Computed values

With r2SCAN meta-GGA, we obtain for CuPt-ordered Ga2PAs in R3m, No. 160 a crystallographic density D_x of 4.748 g cm⁻³ and a mean nearest-neighbor separation of 2.383 Å.
Calculations on PbSrTi2O6 in P4mm, No. 99 with GGA-PBE yield a crystallographic density D_x of 6.397 g cm⁻³, a mean nearest-neighbor separation of 2.048 Å, a unit cell dimension a of 3.928 Å and an average of the 12 shortest interatomic distances from the Pb site of 2.844 Å.
With GGA-PBEsol, we obtain for Bi2RuTiO6 in P4/mmm, No. 123 a crystallographic density D_x of 9.155 g cm⁻³, a mean nearest-neighbor separation of 2.109 Å, a unit cell dimension a of 5.514 Å, a c of 3.954 Å and an average of the 6 shortest interatomic distances from the Ti site of 1.946 Å.
With GGA-PBE, we obtain for KScHf2O6 in Amm2, No. 38 a crystallographic density D_x of 6.370 g cm⁻³, a mean nearest-neighbor separation of 2.095 Å, a unit cell dimension a of 8.200 Å, a b lattice parameter of 5.704 Å, a c of 5.986 Å and an average of the 4 shortest interatomic distances from the Hf site of 2.040 Å.
With GGA-PBE, we obtain for KScZr2O6 in Pmm2, No. 25 a crystallographic density D_x of 4.155 g cm⁻³, a mean nearest-neighbor separation of 2.097 Å, a unit cell dimension a of 4.086 Å, a b lattice parameter of 8.335 Å, a c of 4.254 Å and an average of the 8 shortest interatomic distances from the Sc site of 2.566 Å.
In experiments on HfTe2 (P-3m1), a = 3.95, c = 6.69 Å (1T). With rev-vdW-DF2, we obtain for HfTe2 in P-3m1, No. 164 a crystallographic density D_x of 8.056 g cm⁻³, a mean nearest-neighbor separation of 2.883 Å, a unit cell dimension a of 3.930 Å, a c of 6.681 Å and an average of the 6 shortest interatomic distances from the Hf site of 2.883 Å.
With GGA-PBE, we obtain for Ca3TiCBi2 in P-6m2, No. 187 a crystallographic density D_x of 5.414 g cm⁻³, a mean nearest-neighbor separation of 2.756 Å, a unit cell dimension a of 3.733 Å, a c of 15.20 Å and an average of the 6 shortest interatomic distances from the Bi site of 3.316 Å.
Measurements on unstrained SiC (β, F-43m) find a density of 3.18 g/cm³ (whiskers). Calculations on zinc-blende SiC (+1.5% isotropic strain within the (110) plane) with GGA-PBE yield a crystallographic density D_x of 3.090 g cm⁻³, a mean nearest-neighbor separation of 1.905 Å, a shortest C nearest-neighbour distance of 1.905 Å, a first-shell C bond distance (max.) of 1.921 Å and a (110) out-of-plane strain of -0.385 %.
With GGA-PBE, we obtain for CuFCl in F-43m, No. 216 a crystallographic density D_x of 4.419 g cm⁻³, a mean nearest-neighbor separation of 2.433 Å, a unit cell dimension a of 5.619 Å and an average of the 8 shortest interatomic distances from the Cu site of 2.433 Å.
With GGA-PBE, we obtain for Pt2NiSi6 in P-3m1 a crystallographic density D_x of 7.327 g cm⁻³, a mean nearest-neighbor separation of 2.423 Å, a unit cell dimension a of 4.049 Å, a c of 9.856 Å and an average of the 8 shortest interatomic distances from the Pt site of 2.507 Å.
In the lab, GeTe (R3m) shows a density of 6.17 g/cm³ (single crystal, 298 K). Calculations on GeTe in Ibam, No. 72 with r²SCAN+rVV10 yield a crystallographic density D_x of 4.632 g cm⁻³, a mean nearest-neighbor separation of 2.766 Å, a unit cell dimension a of 10.27 Å, a b lattice parameter of 13.94 Å, a c of 4.013 Å and a shortest distance between germanium and a neighbouring atom of 2.766 Å.
Calculations on CdSnO2 in P4/mmm with GGA-PBEsol yield a crystallographic density D_x of 7.553 g cm⁻³, a mean nearest-neighbor separation of 2.419 Å, a unit cell dimension a of 3.458 Å, a c of 4.837 Å and an average of the 6 shortest interatomic distances from the Sn site of 2.436 Å.
When CdS (phase not stated) is measured, the density is 4.82 g/cm³ (single crystal, hexagonal, class 6mm). With GGA-PBE, we obtain for CdS in P6_3/mmc, No. 194 a crystallographic density D_x of 5.664 g cm⁻³, a mean nearest-neighbor separation of 2.767 Å, a unit cell dimension a of 3.883 Å, a c of 6.487 Å and a shortest distance between cadmium and a neighbouring atom of 2.767 Å.
With GGA-PBEsol, we obtain for GdYH2O4 in Pm, No. 6 a crystallographic density D_x of 5.862 g cm⁻³, a mean nearest-neighbor separation of 1.621 Å, a unit cell dimension a of 4.295 Å, a b lattice parameter of 3.640 Å, a c of 5.976 Å and a conventional unit cell angle β of 108.8 °.
Calculations on InGaS2 in R3m, No. 160 with PBE+D3(BJ) yield a crystallographic density D_x of 4.353 g cm⁻³, a mean nearest-neighbor separation of 2.442 Å, a unit cell dimension a of 3.724 Å, a c of 23.70 Å and an average of the 3 shortest interatomic distances from the S site of 2.442 Å.
With GGA-PBE, we obtain for InBN2 in P3m1 a crystallographic density D_x of 5.941 g cm⁻³, a mean nearest-neighbor separation of 1.714 Å, a unit cell dimension a of 3.082 Å, a c of 5.222 Å and an average of the 4 shortest interatomic distances from the In site of 2.097 Å.